Computed values

Task: estimate the DD-PBE0 on HSE06 geometries result for a native Hf interstitial in monoclinic HfO₂ (charge +3, spin 1/2, about C1 symmetry, nucleus: O with 4 Hf at 2.03 to 2.29 Å, 4.29 Å from the atom with the most spin).
Answer: ¹⁷O isotropic hyperfine coupling constant -0.91 MHz, electron–nuclear dipolar coupling constant T for ¹⁷O (A∥ = A_iso + 2T) -3.30 MHz, ¹⁷O nuclear quadrupole coupling e²Qq/h 1.21 MHz and net unpaired spin inside the atomic Voronoi polyhedron 0.025 electrons

Q: What does DD-PBE0 on HSE06 geometries give for Ti at the Hf position in HfZrO₄ (space group No. 7) (polar orthorhombic phase, Hf and Zr in alternate (001) planes, charge +2, spin 1, about C1 symmetry, nucleus: O with 2 Zr at 2.19 to 2.31 Å, 1 Ti at 2.21 Å and 1 O at 2.49 Å, with the most spin) (remark: a lower, rearranged state exists)?
A: The ¹⁷O isotropic hyperfine coupling constant is -21.9 MHz, the electron–nuclear dipolar coupling constant T for ¹⁷O (A∥ = A_iso + 2T) is -61.8 MHz, the ¹⁷O nuclear quadrupole coupling e²Qq/h is -13.7 MHz and the net unpaired spin inside the atomic Voronoi polyhedron is 0.831 electrons.

Task: estimate the HSE06 result for the C–Mg complex (C_Si–Mg_Si) in quartz (SiO₂) (space group No. 154) (charge -1, spin 1/2, about C1 symmetry, nucleus: O with 1 Si at 1.66 Å, with the most spin).
Answer: ¹⁷O isotropic hyperfine coupling constant -39.4 MHz, electron–nuclear dipolar coupling constant T for ¹⁷O (A∥ = A_iso + 2T) -135 MHz, ¹⁷O nuclear quadrupole coupling e²Qq/h -15.6 MHz, asymmetry of the EFG tensor 0.47, net unpaired spin inside the atomic Voronoi polyhedron 0.927 electrons and s-projected spin magnetization within the atom's PAW sphere 0.012 electrons

Task: estimate the DD-PBE0 on HSE06 geometries result for the Cu–N complex (Cu_Zn–N_O) in zincite (ZnO) (charge 0, spin 1, about C1 symmetry, nucleus: O with 3 Zn at 1.96 to 1.97 Å and 1 Cu at 2.02 Å, 2.02 Å from the atom with the most spin, mean of 2 alike).
Answer: ¹⁷O isotropic hyperfine coupling constant -8.45 MHz, electron–nuclear dipolar coupling constant T for ¹⁷O (A∥ = A_iso + 2T) -4.75 MHz, ¹⁷O nuclear quadrupole coupling e²Qq/h -0.54 MHz and net unpaired spin inside the atomic Voronoi polyhedron 0.054 electrons

Q: What does PBEsol on HSE06 geometries give for P at the O position in corundum (Al₂O₃) (charge 0, spin 1/2, about C2 symmetry, nucleus: O with 4 Al at 1.86 to 2.03 Å, 2.73 Å from the atom with the most spin, mean of 2 alike)?
A: The ¹⁷O isotropic hyperfine coupling constant is -8.10 MHz, the electron–nuclear dipolar coupling constant T for ¹⁷O (A∥ = A_iso + 2T) is -4.44 MHz, the ¹⁷O nuclear quadrupole coupling e²Qq/h is 3.01 MHz and the net unpaired spin inside the atomic Voronoi polyhedron is 0.029 electrons.

Q: What does PBEsol on HSE06 geometries give for P on Si's site in HfSiO4 (space group I41/amd) (charge 0, spin 1/2, about C2 symmetry, nucleus: O with 1 Si at 1.63 Å and 2 Hf at 2.12 to 2.26 Å, 3.31 Å from the atom with the most spin, mean of 2 alike) (remark: this charge is never the stable one)?
A: The ¹⁷O isotropic hyperfine coupling constant is -7.67 MHz, the electron–nuclear dipolar coupling constant T for ¹⁷O (A∥ = A_iso + 2T) is -0.79 MHz, the ¹⁷O nuclear quadrupole coupling e²Qq/h is -2.42 MHz and the net unpaired spin inside the atomic Voronoi polyhedron is 0.015 electrons.

Task: estimate the HSE06 result for P at the O position in InGaZnO₄ (space group No. 10) (Ga and Zn ordered in rows, charge 0, spin 1/2, on the O site with 2 Ga and 2 Zn at a mean 2.03 Å, about Cs symmetry, nucleus: O with 1 Zn at 1.97 Å and 3 In at 2.15 to 2.17 Å, 3.03 Å from the atom with the most spin) (remark: this charge is never the stable one).
Answer: ¹⁷O isotropic hyperfine coupling constant -29.3 MHz, electron–nuclear dipolar coupling constant T for ¹⁷O (A∥ = A_iso + 2T) -6.99 MHz, ¹⁷O nuclear quadrupole coupling e²Qq/h 1.22 MHz, asymmetry of the EFG tensor 0.82, net unpaired spin inside the atomic Voronoi polyhedron 0.047 electrons and s-projected spin magnetization within the atom's PAW sphere 0.004 electrons